{"compound": "HfN", "space_group": "Fm3̄m", "system": "migration of the bromine interstitial, Br on the N sublattice in equilibrium, displaced N ejected, ambient 1 bar HBr plus 1 bar H₂, dilute-limit, compound formation neglected", "method": "r2SCAN+rVV10 + harmonic transition-state theory on rescaled r2SCAN geometries and vibrations", "remark": "not checked against measurements; the small cell strains the interstitial, raising its energy; the small cell strains the saddle, raising its energy", "common logarithm of the permeability coefficient in atoms per metre per second at 100 °C": -163.8, "common logarithm of the permeability coefficient in atoms per metre per second at 400 °C": -83.4, "common logarithm of the permeability coefficient in atoms per metre per second at 800 °C": -46.0}